Task: estimate the r²SCAN+rVV10 result for the reaction Ru(tmm)(CO)3 → Ru(tmm)(CO)2* + CO (Ru(tmm)(CO)3 = tricarbonyl(trimethylenemethane)ruthenium) at a full inhibitor layer of aniline (bound by aniline + OH* → C6H6N* + H2O; 3.6 per nm²), less one molecule per cell, on wurtzite CoO(0001) with 5.7 bridging OH per nm² (a model of cobalt's native oxide) (1.40 nm² cell) (remark: not checked against measurements; from a constrained structure, not a true saddle).
Answer: transition-state energy (relative to the separated reactants) 0.74 eV, activation barrier (from the adsorbed state) 1.43 eV and shift of the transition-state energy by the inhibitor (inhibited less uninhibited surface, each at its best site) 0.05 eV

Task: estimate the ωB97M-V//r²SCAN+rVV10 result for the reaction [C7H5O2]* + HfCl4 → Cl* + [C7H5O2]HfCl3* at a full inhibitor layer of benzoic acid (bound by PhCOOH + OH* → C7H5O2* + H2O; 5.0 per nm²) on amorphous HfO2 with 6.7 OH/nm² (1.19 nm² of surface per supercell) (remark: not checked against measurements; from a constrained structure, not a true saddle; one patch of a glass that a learned potential made).
Answer: transition-state energy (relative to the separated reactants) 2.77 eV and activation barrier (from the adsorbed state) 3.26 eV

Task: estimate the optB88-vdW//r²SCAN+rVV10 result for the reaction Ru(C6H6)(chd) → C12H13Ru* + H* (by C-H scission; Ru(C6H6)(chd) = (benzene)(1,3-cyclohexadiene)ruthenium) at a full inhibitor layer of butanethiol (bound by BuSH → C4H9S* + ½ H2; 6.1 per nm²), less one molecule per cell, on bare (111) face of copper (1.48 nm² of surface per supercell) (remark: not checked against measurements).
Answer: transition-state energy (relative to the separated reactants) 2.23 eV, activation barrier (from the adsorbed state) 3.00 eV, shift of the transition-state energy by the inhibitor (inhibited less uninhibited surface, each at its best site) 2.00 eV and reaction energy (from the separated reactants to the adsorbed products) 1.78 eV

Task: estimate the r²SCAN+rVV10 result for the reaction N-H* + Mn(EtCp)2 → N-Mn(EtCp)* + EtCpH (Mn(EtCp)2 = bis(ethylcyclopentadienyl)manganese) on amorphous Si3N4 surface with 4.3 NH2 nm⁻² and 4.3 NH nm⁻² (1.16 nm² of surface per supercell) (remark: this method missed its lab check on barriers; its edge-sharing tetrahedra may be unusually reactive; one patch of a glass that a learned potential made; the gas's spin state is unsure; the slab has a lower form).
Answer: transition-state energy (relative to the separated reactants) -0.52 eV

Q: What does r²SCAN+rVV10 give for the reaction Hf(MeCp)2Me2 → C14H19Hf* + H* (by C-H scission; Hf(MeCp)2Me2 = dimethylbis(methylcyclopentadienyl)hafnium) at a full inhibitor layer of aniline (bound by aniline → C6H6N* + ½ H2; 2.7 per nm²), less one molecule per cell, on bare (110) face of tungsten (1.48 nm² of surface per supercell) (remark: not checked against measurements)?
A: The transition-state energy (relative to the separated reactants) is -0.62 eV, the activation barrier (from the adsorbed state) is 0.57 eV, the shift of the transition-state energy by the inhibitor (inhibited less uninhibited surface, each at its best site) is 1.98 eV and the reaction energy (from the separated reactants to the adsorbed products) is -1.73 eV.

Task: estimate the r²SCAN+rVV10 result for the reaction O-H* + Ni(dmap)2 → O-Ni(dmap)* + Hdmap (Ni(dmap)2 = bis(1-dimethylamino-2-propoxo)nickel) at a full inhibitor layer of (dimethylamino)trimethylsilane (bound by SiMe3(NMe2) + H* → SiC3H9* + C2H7N; 2.8 per nm²) on amorphous SiO2 with 4.1 OH per nm² (1.45 nm² cell) (remark: not checked against measurements; from a constrained structure, not a true saddle; its electronic state is in doubt; one patch of a glass that a learned potential made; the slab has a lower form).
Answer: transition-state energy (relative to the separated reactants) 2.24 eV and shift of the transition-state energy by the inhibitor (inhibited less uninhibited surface, each at its best site) 3.75 eV

Task: estimate the optB88-vdW//r²SCAN+rVV10 result for the reaction [C4H9S]* + LaCp3 → C5H5* + [C4H9S]La(C5H5)2 (LaCp3 = tris(cyclopentadienyl)lanthanum) at a full inhibitor layer of butanethiol (bound by BuSH → C4H9S* + ½ H2; 5.6 per nm²) on pristine (100) surface of TiN (1.78 nm² of surface per supercell) (remark: not checked against measurements; an inhibitor lifts off the surface, over an unknown barrier; from a constrained structure, not a true saddle; the reference layer relaxed to a lower form).
Answer: transition-state energy (relative to the separated reactants) 3.92 eV and activation barrier (from the adsorbed state) 4.82 eV

Q: What does rev-vdW-DF2//r²SCAN+rVV10 give for the reaction [C2H3O2]* + Ru(acac)2(CO)2 → [C2H3O2]Ru(acac)2(CO)* + CO (Ru(acac)2(CO)2 = bis(acetylacetonato)dicarbonylruthenium) at a full inhibitor layer of acetic acid (bound by AcOH → C2H3O2* + ½ H2; 7.6 per nm²) on bare (0001) face of ruthenium (1.57 nm² of surface per supercell) (remark: not checked against measurements; a higher saddle may lie on the way; from a constrained structure, not a true saddle)?
A: The transition-state energy (relative to the separated reactants) is 2.45 eV and the activation barrier (from the adsorbed state) is 2.88 eV.

Task: estimate the optB88-vdW//r²SCAN+rVV10 result for the reaction [C6H6N]* + Ru(tmm)(CO)3 → [C6H6N]Ru(tmm)(CO)2* + CO (Ru(tmm)(CO)3 = tricarbonyl(trimethylenemethane)ruthenium) at a full inhibitor layer of aniline (bound by aniline → C6H6N* + H*; 2.7 per nm²), less one molecule per cell, on bare a-Al2O3 (1.11 nm² of surface per supercell) (remark: not checked against measurements; from a constrained structure, not a true saddle; one patch of a glass that a learned potential made).
Answer: transition-state energy (relative to the separated reactants) 1.46 eV and activation barrier (from the adsorbed state) 2.65 eV

Q: What does rev-vdW-DF2//r²SCAN+rVV10 give for the reaction Al(iBu)3 → Al(iBu)2* + iBu* (Al(iBu)3 = triisobutylaluminium) at a full inhibitor layer of butanethiol (bound by BuSH → C4H9S* + ½ H2; 5.9 per nm²) on bare (110) face of molybdenum (1.54 nm² of surface per supercell) (remark: not checked against measurements; a surface atom is drawn up, over an unknown barrier; from a constrained structure, not a true saddle; its electronic state is in doubt; the inhibitors move aside, over an unknown barrier)?
A: The transition-state energy (relative to the separated reactants) is 7.89 eV, the activation barrier (from the adsorbed state) is 8.51 eV and the shift of the transition-state energy by the inhibitor (inhibited less uninhibited surface, each at its best site) is 10.42 eV.

Task: estimate the HSE06-D3(BJ)//r²SCAN+rVV10 result for the reaction [C6H6N]* + MoO2Cl2 → Cl* + [C6H6N]MoO2Cl at a full inhibitor layer of aniline (bound by aniline + OH* → C6H6N* + H2O; 3.3 per nm²) on hydroxylated hexagonal La2O3(0001) (10.0 OH/nm²) (1.20 nm² of surface per supercell) (remark: not checked against measurements; from a constrained structure, not a true saddle; the constraint may raise the top; the slab has a lower form; the surface has many forms, and lower ones may exist).
Answer: transition-state energy (relative to the separated reactants) -0.57 eV and activation barrier (from the adsorbed state) 0.33 eV

Q: What does r²SCAN+rVV10 give for the reaction [C4H7O]* + MoCl5 → Cl* + [C4H7O]MoCl4* at a full inhibitor layer of butanal (bound by butanal → C4H7O* + ½ H2; 6.1 per nm²) on bare Co(0001) (1.47 nm² cell) (remark: not checked against measurements; a structure isn't fully relaxed; the top may be a constrained point on the way into the layer; the true top may be higher)?
A: The transition-state energy (relative to the separated reactants) is 2.05 eV.

Q: What does optB88-vdW//r²SCAN+rVV10 give for the reaction Ru(dmbd)(CO)3 → Ru(dmbd)(CO)2* + CO (Ru(dmbd)(CO)3 = tricarbonyl(2,3-dimethylbutadiene)ruthenium) on hydroxylated wurtzite ZnO(0001), with 5.6 bridging OH per nm² (1.08 nm² cell) (remark: r2SCAN+rVV10 missed its lab check on barriers; the polar slab has an unscreened field)?
A: The transition-state energy (relative to the separated reactants) is 0.39 eV.